{"compound": "m-HfO2", "system": "Sc–Li complex (Sc_Hf–Li_i), charge +1, spin 1/2, about C1 symmetry, nucleus: Sc with 7 O at 2.04 to 2.27 Å and 1 Li at 2.43 Å, part of the defect, 2.19 Å from the atom with the most spin", "method": "r2SCAN on HSE06 geometries", "remark": "not checked against measurements", "scandium-45 quadrupole coupling constant (QCC) [MHz]": 8.56}